formula, space group, case, functional, remark, result
Ra₄TeSeF₄, "Cmmm, orthorhombic", -, optB88-vdW, doubtful: it includes the strain energy of another functional's geometry, heat of formation -3.2 eV/atom
BiAuKRb, "P2₁/m, monoclinic", -, r2SCAN+D4, doubtful: it includes the strain energy of another functional's geometry, heat of formation -0.5 eV/atom
Ca₂NI, "P6₃/mmc, hexagonal", P = 0.5 GPa, r2SCAN, -, cell parameter a 3.795 angstrom; unit cell dimension c 14.46 angstrom; crystallographic density Dx 4.071 g/cm^3; average nearest-neighbor distance ⟨dNN⟩ 2.687 angstrom; shortest bond length from I to its first coordination sphere 3.268 angstrom; distance from iodine to the furthest atom in its first coordination sphere 3.268 angstrom
Mn3NiAs, P-4m2, -, PBEsol, doubtful, theoretical bandgap 0.0 eV
Zr2TeSe, Imma, -, optB88-vdW, -, heat of formation -1.0 eV/atom
Mn2OSe, I-42d, -, PET-OMat-S (machine-learned potential), not the ground state, elastic constant C44 32.27 GPa; Poisson's ratio (Voigt–Reuss–Hill average) 0.401; polycrystalline longitudinal elastic wave velocity vl 4.560 km/s; transverse acoustic velocity vT in polycrystalline form 1.850 km/s; θD from elastic constants 231.7 K
NbCs₃O₂S₂, "Imm2, orthorhombic", -, PBE0-1/3, -, theoretical lowest direct band-gap energy E_dir 5.355 eV
Ag₅W, "R32, rhombohedral", -, EAM (force field), -, GH 36.19 GPa; modulus of elasticity (Hill average) 98.00 GPa; elastic constant C11 164.2 GPa; elastic constant C12 97.51 GPa; elastic constant C13 69.87 GPa; elastic constant C33 202.8 GPa
BaSbAsO₆, "P312, trigonal", P = 16 GPa, SevenNet-l3i5+D3(BJ) (machine-learned potential), -, volume 13 Å³ per atom
AlNaP₂Se₃S₃, "P1, triclinic", -, r2SCAN+D3(BJ)-ATM, -, heat of formation -0.7 eV/atom
PtTiSi, "P6̄2m, hexagonal", -, PBEsol+DMFT, -, largest long-lived d-shell local moment in the paramagnetic state 0.178 Bohr magnetons; maximum short-time (τ = 0) d-shell moment 1.635 Bohr magnetons; quasiparticle mass enhancement factor m*/mb 1.164
SrNi2As2, P-3m1, -, PBEsol, -, heat of formation -0.6 eV/atom
sodium magnesium phosphate (NaMgPO₄), "I4̄, tetragonal", P = 20 GPa, HSE06, -, theoretical bandgap 7.7 eV
CdZn6Te7, R3m, -, PBEsol, -, electron band mass 0.08 m_e
Ga₅InSb₆, "P3m1, trigonal", -, PET-OMAD-S (machine-learned potential), -, volume 29 Å³ per atom
In5P3Sb2, Imm2, -, PET-OMAD-S (machine-learned potential), -, volume 29 Å³ per atom
BaCaBiPO6, R3, -, r2SCAN, without LO-TO splitting, top zone-centre optical mode 747 cm^-1
ruthenium (Ru), -, uniaxially strained by +2% along [11̄00], r2SCAN, -, mean lateral strain ε_lat -0.442 %
RhRbTe₂, "R3̄m, rhombohedral", -, PBEsol, -, hole conductivity effective mass (directional harmonic mean) 0.559 m_e; GH 23.80 GPa; modulus of elasticity (Hill average) 60.71 GPa; elastic constant C11 100.9 GPa; elastic constant C12 31.77 GPa
InAl₂YO₆, "R3̄, rhombohedral", -, LDA, doubtful: it includes the strain energy of another functional's geometry, heat of formation -3.0 eV/atom
ordered SrAl₃.₅Ga₀.₅S₇, "P1, triclinic", -, HSE06, -, mean nearest-neighbour (NN) distance of aluminum for a coordination number of 4 2.254 angstrom
ordered Cd₀.₆Hg₀.₄Se, "R3m, rhombohedral", "biaxial ε∥ = +1%, (101̄0) plane", PBEsol, -, strain energy 1.176 meV/atom; mean biaxial stress (tension positive) 0.671 GPa
MgCd4Te5, R3m, +2.25% uniaxial strain along [1-100], HSE06, -, mean lateral strain ε_lat -0.724 %
WPtS2Se2, C2/m, -, r2SCAN+rVV10, -, heat of formation -0.3 eV/atom